Relaxed structures from a DFT study of Sn(NMe2)4 adsorbed on bare TiN(111), ending in Ti

They can include metastable forms and reference structures, such as a clean host or a free molecule. Learned potentials proposed many of the starting structures, and made any amorphous part.

A slab (C8H24N40O12SnTi48), relaxed in vdW-DF2 with the first 48 atoms held:
133
Lattice="10.6041 0 0 -5.3021 9.1834 0 0 0 32.7936" pbc="T T F"
O 1.768 0 5.124
O 7.069 0 5.124
O -0.883 1.531 5.124
O 4.418 1.531 5.124
O 1.768 3.061 5.124
O 7.069 3.061 5.124
O -0.883 4.592 5.124
O 4.418 4.592 5.124
O -3.535 6.122 5.124
O 1.768 6.122 5.124
O -0.883 7.653 5.124
O 4.418 7.653 5.124
Ti 3.534 0 6.098
Ti 8.837 0 6.098
Ti 0.883 1.531 6.098
Ti 6.186 1.531 6.098
Ti -1.768 3.061 6.098
Ti 3.534 3.061 6.098
Ti 0.883 4.592 6.098
Ti 6.186 4.592 6.098
Ti -1.768 6.122 6.098
Ti 3.534 6.122 6.098
Ti -4.418 7.653 6.098
Ti 0.883 7.653 6.098
N 0 0 7.348
N 5.302 0 7.348
N 2.651 1.531 7.348
N 7.953 1.531 7.348
N 0 3.061 7.348
N 5.302 3.061 7.348
N -2.651 4.592 7.348
N 2.651 4.592 7.348
N 0 6.122 7.348
N 5.302 6.122 7.348
N -2.651 7.653 7.348
N 2.651 7.653 7.348
Ti 1.768 0 8.597
Ti 7.069 0 8.597
Ti -0.883 1.531 8.597
Ti 4.418 1.531 8.597
Ti 1.768 3.061 8.597
Ti 7.069 3.061 8.597
Ti -0.883 4.592 8.597
Ti 4.418 4.592 8.597
Ti -3.535 6.122 8.597
Ti 1.768 6.122 8.597
Ti -0.883 7.653 8.597
Ti 4.418 7.653 8.597
N 8.84 0.002 9.859
N 0.883 1.529 9.863
N 6.184 1.528 9.858
N -1.766 3.062 9.857
N 3.534 3.06 9.86
N 0.882 4.589 9.858
N 6.19 4.599 9.858
N -1.768 6.126 9.859
N 3.538 6.13 9.858
N -4.417 7.656 9.866
N 0.884 7.654 9.857
N -1.769 9.182 9.863
Ti 0.01 0.004 11.142
Ti 5.291 0.006 11.142
Ti 2.636 1.505 11.12
Ti 7.935 1.524 11.123
Ti 0.011 3.054 11.142
Ti 5.33 3.064 11.107
Ti -2.653 4.594 11.13
Ti 2.639 4.618 11.107
Ti 0.003 6.103 11.123
Ti 5.303 6.124 11.142
Ti -2.652 7.664 11.142
Ti 2.654 7.652 11.13
N 1.778 0.018 12.404
N 7.047 0.002 12.367
N -0.88 1.538 12.379
N 4.425 1.52 12.394
N 1.755 3.062 12.394
N 7.069 3.065 12.362
N -0.871 4.574 12.367
N 4.435 4.62 12.373
N 1.771 6.124 12.362
N 7.069 6.106 12.384
N 4.404 7.644 12.384
N -0.879 7.659 12.379
Ti 3.544 3.077 13.376
Ti 8.849 0.02 13.461
Ti 6.207 1.51 13.535
Ti -1.774 3.081 13.505
Ti 0.855 4.599 13.535
Ti -1.756 6.142 13.46
Ti 6.179 7.641 13.548
Ti 0.904 7.657 13.505
Ti 6.196 4.601 13.57
Ti 3.537 6.136 13.57
Ti 0.861 1.548 13.68
Ti -1.741 9.173 13.68
H -2.676 7.559 14.457
H 5.234 9.115 14.457
N 5.342 6.192 15.126
C 5.344 0.078 15.252
C 0.047 3.136 15.252
H 7.093 4.913 15.458
H 3.359 7.068 15.458
H 5.979 0.951 15.582
H 0.486 4.123 15.582
H -0.989 3.138 15.659
H 0.562 8.364 15.658
N 3.986 0.17 15.798
N 0.806 2.006 15.799
Sn 3.138 2.373 15.93
C 6.28 5.448 16.016
C 4.229 6.632 16.016
H 9.711 0.953 16.549
H -1.379 7.355 16.548
H 5.759 4.712 16.639
H 3.852 5.813 16.639
H 6.835 6.139 16.661
H 4.551 7.459 16.661
C 0.119 1.243 16.863
C -1.634 8.377 16.863
H 0.683 0.335 17.083
H -2.703 8.411 17.082
H 0.04 1.83 17.786
H -1.086 8.601 17.785
N 3.137 2.369 18.079
H 5.059 1.481 18.198
H 1.408 3.59 18.202
C 4.468 2.25 18.7
H 5.049 3.19 18.681
C 2.37 3.461 18.702
H 2.894 4.435 18.683
H 4.363 1.959 19.754
H 2.173 3.224 19.757
